First-principles data

rev-vdW-DF2 gives monoclinic Lu2CCl2 in C2/m a unit cell dimension a of 6.202 Å, a b-axis lattice constant of 3.581 Å, a unit-cell edge length c of 9.282 Å, a theoretical density of 7.154 g/cc, a mean NN distance of 2.540 Å and an average nearest-neighbor distance around C (CN = 6) of 2.438 Å.